With r²SCAN+SOC, we obtain for niobium replacing tantalum in trigonal LiBa₃Ta₂O₉ [P-3m1, trigonal] (1/6 substitution) a near-Fermi-level density of states (DOS, window half-width ≈ 0.4 eV) of 0.639 states/eV per atom.
Calculations on orthorhombic Sr₂CuNiGeSi [Pmm2, orthorhombic] with r²SCAN yield a near-Fermi-level density of states (DOS, window half-width ≈ 0.4 eV) of 0.547 states/eV per atom.
Calculations on tetragonal TiNb₂Ru₃ [P4/mmm, tetragonal] with r²SCAN yield a near-Fermi-level density of states (DOS, window half-width ≈ 0.4 eV) of 0.870 states/eV per atom.
Calculations on a neutral vacancy on the aluminum sublattice (14-fold site) in tetragonal VNi₂Al₃ [P4/mmm, tetragonal] (24-atom simulation cell) with PBEsol yield a near-Fermi-level density of states (DOS, window half-width ≈ 0.4 eV) of 0.590 states/eV per atom.
Calculations on germanium replacing indium in orthorhombic SrMg₅In₂ [Immm, orthorhombic] (1/6 substitution) with HISS yield a near-Fermi-level density of states (DOS, window half-width ≈ 0.4 eV) of 0.302 states/eV per atom.
With HSE06, we obtain for Li substituting for Mo in γ-MoC [P-6m2] (1 in 18) a near-Fermi-level density of states (DOS, window half-width ≈ 0.4 eV) of 0.198 states/eV per atom.
With r²SCAN+SOC, we obtain for a neutral Ag-on-Nb antisite in a sheet of TaNbAgS4 (28-atom cell) a near-Fermi-level density of states (DOS, window half-width ≈ 0.4 eV) of 0.391 states/eV per atom.
Calculations on triclinic MnFeCo₃Ni₂Pd [P-1, triclinic] with LDA yield a near-Fermi-level density of states (DOS, window half-width ≈ 0.4 eV) of 1.306 states/eV per atom, a spin polarization near the Fermi level of -7.85 % and a maximum local spin moment of 2.681 Bohr magnetons.
With PBEsol, we obtain for nitrogen replacing carbon (next to 6 Ti) in rhombohedral Ta₂Ti₃C₅ [R-3m, rhombohedral] (1/20 substitution) a near-Fermi-level density of states (DOS, window half-width ≈ 0.4 eV) of 0.277 states/eV per atom.
Calculations on a neutral Ba interstitial in Ba2YPdO6 [Fm-3m] (40-atom cell) with vdW-DF2 yield a near-Fermi-level density of states (DOS, window half-width ≈ 0.4 eV) of 0.617 states/eV per atom.
With r²SCAN+D3(BJ)-ATM, we obtain for zinc replacing molybdenum in hexagonal Mo₂Ga₂C [P6₃/mmc, hexagonal] (1/16 substitution) a near-Fermi-level density of states (DOS, window half-width ≈ 0.4 eV) of 0.352 states/eV per atom.
With r²SCAN+rVV10, we obtain for a neutral N interstitial in Ca3LaSn12 [P4/mmm] (32-atom cell) a near-Fermi-level density of states (DOS, window half-width ≈ 0.4 eV) of 0.417 states/eV per atom.
With r²SCAN+SOC, we obtain for a neutral vacancy on the tantalum sublattice (next to 6 Ru and 8 Ta) in orthorhombic Ta₂Ru [Cmcm, orthorhombic] (36-atom simulation cell) a near-Fermi-level density of states (DOS, window half-width ≈ 0.4 eV) of 0.584 states/eV per atom.
With HSE06, we obtain for Pt substituting for Pd in ScPdNiSi3 [C2/m] (1 in 8) a near-Fermi-level density of states (DOS, window half-width ≈ 0.4 eV) of 0.287 states/eV per atom.
With vdW-DF-C09, we obtain for monoclinic ordered Ba₀.₅Ca₀.₅N₂ [C2, monoclinic] a near-Fermi-level density of states (DOS, window half-width ≈ 0.4 eV) of 0.469 states/eV per atom.
With r²SCAN, we obtain for tungsten replacing gallium in Ti₂GaC MAX phase (1/8 substitution) a near-Fermi-level density of states (DOS, window half-width ≈ 0.4 eV) of 0.495 states/eV per atom.